We ran MACE-MPA-0 (machine-learned potential) on Cs2PbSe2O8 (space group R-3m) and found that its G_Hill is 5.61 GPa, its isotropic Young's modulus in the Voigt–Reuss–Hill (VRH) scheme is 15.31 GPa, its C11 is 42.72 GPa, its C12 is 26.19 GPa, its C13 is 8.92 GPa and its C33 is 18.88 GPa. When Ba2SrAs2 (space group P-3m1) is calculated with PBEsol, the G_Hill is 13.25 GPa, the isotropic Young's modulus in the Voigt–Reuss–Hill (VRH) scheme is 35.16 GPa, the C11 is 54.30 GPa, the C12 is 31.17 GPa and the C13 is 22.65 GPa. We ran PET-OMAD-S (machine-learned potential) on MgCdSTe (space group R3m) and found that its G_Hill is 14.04 GPa, its isotropic Young's modulus in the Voigt–Reuss–Hill (VRH) scheme is 38.13 GPa, its C11 is 70.23 GPa, its C12 is 35.75 GPa, its C13 is 29.42 GPa and its C33 is 73.20 GPa. When MgLaCu2 intermetallic (space group P6_3/mmc) is calculated with PET-OMAD-S (machine-learned potential), the G_Hill is 21.32 GPa, the isotropic Young's modulus in the Voigt–Reuss–Hill (VRH) scheme is 57.53 GPa, the C11 is 88.29 GPa, the C12 is 48.14 GPa, the C13 is 51.04 GPa and the C33 is 95.92 GPa. When Sr2Zn3HgAl4 (space group Amm2) is calculated with PET-OMAD-S (machine-learned potential), the G_Hill is 33.14 GPa, the isotropic Young's modulus in the Voigt–Reuss–Hill (VRH) scheme is 83.52 GPa, the frequency of the highest optical mode at Γ in the computed cell is 262.7 1/cm, the alloy formation enthalpy from the I4/mmm parent compounds SrZn2Al2 and SrHg2Al2 is -1.993 meV/atom, the VRH Poisson's ratio is 0.260 and the longitudinal sound speed in the polycrystalline material is 4.321 km s⁻¹. When Cu2HgGeTeSSe2 (space group P1) is calculated with r²SCAN, the G_Hill is 24.20 GPa, the isotropic Young's modulus in the Voigt–Reuss–Hill (VRH) scheme is 64.19 GPa, the VRH Poisson's ratio is 0.326, the longitudinal sound speed in the polycrystalline material is 3.857 km s⁻¹, the S-wave velocity of the polycrystalline material is 1.960 km s⁻¹ and the θ_D^el is 227.8 K. When AgIn2PSe2 (space group I-4m2) is calculated with PBEsol, the G_Hill is 18.32 GPa, the isotropic Young's modulus in the Voigt–Reuss–Hill (VRH) scheme is 49.70 GPa, the C11 is 88.90 GPa, the C12 is 34.09 GPa, the C13 is 49.78 GPa and the C33 is 74.60 GPa. When Mg5InGa intermetallic (space group P4/mmm) is calculated with SevenNet-0 (machine-learned potential), the G_Hill is 10.76 GPa, the isotropic Young's modulus in the Voigt–Reuss–Hill (VRH) scheme is 29.47 GPa, the C11 is 53.03 GPa, the C12 is 29.64 GPa, the C13 is 30.69 GPa and the C33 is 49.58 GPa. When Ba2SrO3 (space group Immm) is calculated with PBEsol, the G_Hill is 42.15 GPa, the isotropic Young's modulus in the Voigt–Reuss–Hill (VRH) scheme is 107.7 GPa, the VRH Poisson's ratio is 0.278, the longitudinal sound speed in the polycrystalline material is 4.836 km s⁻¹ and the S-wave velocity of the polycrystalline material is 2.681 km s⁻¹. When InSnSb (indium tin antimonide) (space group P3m1) is calculated with SevenNet-l3i5 (machine-learned potential), the G_Hill is 10.58 GPa, the isotropic Young's modulus in the Voigt–Reuss–Hill (VRH) scheme is 28.33 GPa, the C11 is 45.32 GPa, the C12 is 20.39 GPa, the C13 is 24.81 GPa and the C33 is 34.97 GPa. When Rb2IBrF2 (space group Cmcm) is calculated with N12, the G_Hill is 6.14 GPa, the isotropic Young's modulus in the Voigt–Reuss–Hill (VRH) scheme is 16.39 GPa, the frequency of the highest optical mode at Γ in the computed cell is 269.1 1/cm, the VRH Poisson's ratio is 0.334, the longitudinal sound speed in the polycrystalline material is 2.483 km s⁻¹ and the S-wave velocity of the polycrystalline material is 1.241 km s⁻¹. We ran LDA on AgCuIn2Te4 (space group I-42m) and found that its G_Hill is 17.91 GPa, its isotropic Young's modulus in the Voigt–Reuss–Hill (VRH) scheme is 48.49 GPa, its C11 is 70.26 GPa, its C12 is 47.28 GPa, its C13 is 48.16 GPa and its C33 is 69.70 GPa. When RuGe2 (ruthenium germanide) (space group Pnnm) is calculated with HSE06, the G_Hill is 84.78 GPa, the isotropic Young's modulus in the Voigt–Reuss–Hill (VRH) scheme is 198.4 GPa, the VRH Poisson's ratio is 0.170, the longitudinal sound speed in the polycrystalline material is 5.066 km s⁻¹, the S-wave velocity of the polycrystalline material is 3.193 km s⁻¹ and the θ_D^el is 411.8 K. We ran MACE-MPA-0 (machine-learned potential) on Y3NiZn2Al3 intermetallic (space group P-62m) and found that its G_Hill is 42.59 GPa, its isotropic Young's modulus in the Voigt–Reuss–Hill (VRH) scheme is 105.7 GPa, its C11 is 112.5 GPa, its C12 is 35.35 GPa, its C13 is 51.58 GPa and its C33 is 111.2 GPa. When Zr6CoIn2 intermetallic (space group P-62m) is calculated with SevenNet-l3i5 (machine-learned potential), the G_Hill is 23.40 GPa, the isotropic Young's modulus in the Voigt–Reuss–Hill (VRH) scheme is 65.00 GPa, the C11 is 125.7 GPa, the C12 is 87.72 GPa, the C13 is 79.24 GPa and the C33 is 134.3 GPa. When Nb3Mo3Al2 (space group Pmm2) is calculated with MACE-MPA-0 (machine-learned potential), the G_Hill is 76.72 GPa, the isotropic Young's modulus in the Voigt–Reuss–Hill (VRH) scheme is 201.0 GPa, the VRH Poisson's ratio is 0.310, the longitudinal sound speed in the polycrystalline material is 5.964 km s⁻¹, the S-wave velocity of the polycrystalline material is 3.129 km s⁻¹ and the θ_D^el is 409.8 K. When Mg4RhNi intermetallic (space group I422) is calculated with PBEsol, the G_Hill is 32.11 GPa, the isotropic Young's modulus in the Voigt–Reuss–Hill (VRH) scheme is 83.21 GPa, the C11 is 98.30 GPa, the C12 is 67.84 GPa, the C13 is 39.21 GPa and the C33 is 121.6 GPa. When ZnGePAs (space group R3m) is calculated with PET-OMAD-S (machine-learned potential), the G_Hill is 35.08 GPa, the isotropic Young's modulus in the Voigt–Reuss–Hill (VRH) scheme is 89.46 GPa, the C11 is 128.1 GPa, the C12 is 53.27 GPa, the C13 is 27.85 GPa and the C33 is 124.9 GPa. When Cs3F2Cl (space group P-3m1) is calculated with WC, the G_Hill is 10.07 GPa, the isotropic Young's modulus in the Voigt–Reuss–Hill (VRH) scheme is 26.29 GPa, the C11 is 33.59 GPa, the C12 is 15.87 GPa and the C13 is 17.64 GPa. We ran EAM (force field) on Ta3Cu2 (space group I4/mmm) and found that its G_Hill is 42.64 GPa, its isotropic Young's modulus in the Voigt–Reuss–Hill (VRH) scheme is 115.0 GPa, its C11 is 146.6 GPa, its C12 is 117.7 GPa, its C13 is 110.5 GPa and its C33 is 170.1 GPa. When CsAg2Cl2I (space group P2_1/m) is calculated with PBEsol, the G_Hill is 3.96 GPa, the isotropic Young's modulus in the Voigt–Reuss–Hill (VRH) scheme is 10.60 GPa, the VRH Poisson's ratio is 0.338, the longitudinal sound speed in the polycrystalline material is 1.840 km s⁻¹ and the S-wave velocity of the polycrystalline material is 0.911 km s⁻¹. We ran PBEsol on CsLiSnBr4Cl2 (space group C2) and found that its G_Hill is 4.67 GPa, its isotropic Young's modulus in the Voigt–Reuss–Hill (VRH) scheme is 12.40 GPa, its frequency of the highest optical mode at Γ in the computed cell is 290.8 1/cm, its alloy formation enthalpy from the P312 parent compounds CsLiSnCl6 and CsLiSnBr6 is -0.184 meV/atom, its VRH Poisson's ratio is 0.328 and its longitudinal sound speed in the polycrystalline material is 2.303 km s⁻¹. We ran PBEsol on Zn2InGa3O8 (space group R-3m) and found that its G_Hill is 75.15 GPa, its isotropic Young's modulus in the Voigt–Reuss–Hill (VRH) scheme is 196.9 GPa, its C11 is 281.8 GPa, its C12 is 120.2 GPa and its C13 is 108.8 GPa. When Pb2Ge2SeSTe2 (space group Pm) is calculated with PET-MAD-S 1.6 (machine-learned potential), the G_Hill is 12.42 GPa, the isotropic Young's modulus in the Voigt–Reuss–Hill (VRH) scheme is 30.74 GPa, the VRH Poisson's ratio is 0.237, the longitudinal sound speed in the polycrystalline material is 2.349 km s⁻¹, the S-wave velocity of the polycrystalline material is 1.378 km s⁻¹ and the θ_D^el is 147.4 K. When Cs2Pb2STe2 (space group C2/m) is calculated with MACE-MPA-0 (machine-learned potential) (remark: doubtful: it relaxed to a cell whose proportions differ from the given one's by over 8%), the G_Hill is 4.05 GPa, the isotropic Young's modulus in the Voigt–Reuss–Hill (VRH) scheme is 11.01 GPa, the VRH Poisson's ratio is 0.359, the longitudinal sound speed in the polycrystalline material is 1.935 km s⁻¹, the S-wave velocity of the polycrystalline material is 0.906 km s⁻¹ and the θ_D^el is 84.42 K. When LaPtCu2 (space group R3m) is calculated with PET-OMat-S (machine-learned potential), the G_Hill is 28.08 GPa, the isotropic Young's modulus in the Voigt–Reuss–Hill (VRH) scheme is 75.45 GPa, the C11 is 128.7 GPa, the C12 is 57.64 GPa, the C13 is 56.72 GPa and the C33 is 123.3 GPa. When NaAgCdS2 (sodium silver cadmium sulfide) (space group P3m1) is calculated with PBEsol, the G_Hill is 14.71 GPa, the isotropic Young's modulus in the Voigt–Reuss–Hill (VRH) scheme is 39.08 GPa, the C11 is 79.12 GPa, the C12 is 41.57 GPa, the C13 is 18.38 GPa and the C33 is 47.55 GPa. We ran PET-OMAD-S (machine-learned potential) on YScPd2Ga2 intermetallic (space group P-3m1) and found that its G_Hill is 33.78 GPa, its isotropic Young's modulus in the Voigt–Reuss–Hill (VRH) scheme is 90.90 GPa, its C11 is 190.3 GPa, its C12 is 108.5 GPa, its C13 is 63.12 GPa and its C33 is 102.5 GPa. We ran PET-MAD-S 1.6 (machine-learned potential) on Ti2ZnPb intermetallic (space group P4/mmm) and found that its G_Hill is 45.63 GPa, its isotropic Young's modulus in the Voigt–Reuss–Hill (VRH) scheme is 118.6 GPa, its C11 is 131.1 GPa, its C12 is 67.44 GPa, its C13 is 87.34 GPa and its C33 is 154.7 GPa. We ran PET-OMat-S (machine-learned potential) on InAlS2 (indium aluminum sulfide) (space group Pnma) and found that its G_Hill is 10.81 GPa, its isotropic Young's modulus in the Voigt–Reuss–Hill (VRH) scheme is 26.24 GPa, its VRH Poisson's ratio is 0.213, its longitudinal sound speed in the polycrystalline material is 2.961 km s⁻¹, its S-wave velocity of the polycrystalline material is 1.788 km s⁻¹ and its θ_D^el is 200.5 K. We ran PET-OMat-S (machine-learned potential) on Sn2Ge3SiN8 (space group R3m) and found that its G_Hill is 125.0 GPa, its isotropic Young's modulus in the Voigt–Reuss–Hill (VRH) scheme is 307.9 GPa, its C11 is 387.3 GPa, its C12 is 111.4 GPa, its C13 is 79.13 GPa and its C33 is 403.3 GPa. When HfSiGe2O8 (space group Pmmm) is calculated with PET-MAD-S 1.6 (machine-learned potential), the G_Hill is 139.0 GPa, the isotropic Young's modulus in the Voigt–Reuss–Hill (VRH) scheme is 350.6 GPa, the VRH Poisson's ratio is 0.261, the longitudinal sound speed in the polycrystalline material is 7.985 km s⁻¹, the S-wave velocity of the polycrystalline material is 4.541 km s⁻¹ and the θ_D^el is 701.1 K.